DFT results

compound  space group  case  theory  remark  result
α-cristobalite SiO2(101) with 4.9 Q³ silanols/nm²  -  C atom (in C2HO3Ru; bonded to O and Ru; one of 2 alike) of the adsorbed product of the step O-Ru(C5H5)(CO)2* + H2O → O-Ru(OH)(CO)2* + CpH (earlier: RuCpEt(CO)2 binds at O-H and loses Et as C2H6), coverage 0.61 per nm²  HSE06 ΔSCF on r2SCAN+rVV10 geometries  its lab check passed, but had no case like this; the product may have lower forms; less sure, as electrons probably drifted into a level that the hole pulls down  C 1s BE (vs. E_vac of the adsorbate-free surface, one-point calibration to experiment) 294.64 eV
the gas-phase ion-pair formation e⁻ + TiF2(NMe2) → TiF2⁺ + NMe2⁻ + e⁻  -  -  PBE0-D3(BJ)//ωB97X-D3(BJ)  not checked against measurements  reaction threshold energy from thermochemistry at 0 K 11.07 eV
amorphous 1:4:1 indium-gallium-zinc oxide  -  O atom (bonded to 3 Ga; to 1 In and 3 Ga without the defect; 3.04 Å from the defect) at interstitial H (charge +1; as a hydroxyl; nearest metals Ga at 2.4 Å, Ga at 2.6 Å, In at 2.6 Å, Ga at 2.8 Å and Ga at 2.9 Å)  LAK on r2SCAN geometries  such values missed their lab check; a learned potential made the glass; includes a lasting rearrangement of the glass  C_Q(¹⁷O) 5.67 MHz
Ir  Fm-3m, no. 225  isolated 0.39 nm thick (100) slab, 2 atomic layers, 300 K, current along [001]  PBEsol on rescaled r2SCAN geometries  not checked against measurements; the relaxation wasn't fully converged; functionals differ widely on its moments  ballistic conductance per unit width 12.5 G₀/nm; ballistic Landauer conductance per cross-sectional area G/A 2.53 ×10¹⁵ S/m²; (G_bal/A)/(G_bal/A)_bulk 1.23; ratio of electrical conductivity to that of the bulk for a common constant relaxation time 0.715